First-principles data

r²SCAN gives SnCuHf (space group #186) a quadrupole coupling size (Cu) of 2.88 MHz, a highest NQR line (Cu) of 1.44 MHz, a field gradient Vzz (Sn) of 3.76 ×10²¹ V/m² and a field gradient's asymmetry (Sn) of 0.00.
r2SCAN+U gives Fe4SrBaO8 (space group #36) a quadrupole coupling size (Sr) of 53.7 MHz and a highest NQR line (Sr) of 8.83 MHz.
r2SCAN+U predicts that MoMn2Ba3O9 (space group #164) has a quadrupole coupling size (Mo) of 0.131 MHz and a highest NQR line (Mo) of 0.039 MHz.
r2SCAN+U gives neptunite (Ti2Fe2LiNa2KSi8O24) a quadrupole coupling size (Li) of 0.070 MHz and a highest NQR line (Li) of 0.035 MHz.
r2SCAN+U predicts that MnMg30CuO32 (space group #123) has a quadrupole coupling size (Mn) of 30.4 MHz and a highest NQR line (Mn) of 9.13 MHz.
r²SCAN predicts that Ga2Au2ScCa (space group #164) has a quadrupole coupling size (Sc) of 5.72 MHz, a highest NQR line (Sc) of 1.23 MHz, a field gradient Vzz (Ga) of 13.1 ×10²¹ V/m², a field gradient's asymmetry (Ga) of 0.00, a quadrupole coupling size (Ga) of 54.0 MHz and a highest NQR line (Ga) of 27.0 MHz.
r²SCAN predicts that PtPd6Ba2Ge (space group #12) has a quadrupole coupling size (Ge) of 64.8 MHz and a highest NQR line (Ge) of 10.8 MHz.
r²SCAN predicts that Ba2Zn2Sn (space group Cmmm) has a quadrupole coupling size (Zn) of 16.9 MHz, a highest NQR line (Zn) of 4.76 MHz, a field gradient Vzz (Sn) of -18.8 ×10²¹ V/m² and a field gradient's asymmetry (Sn) of 0.35.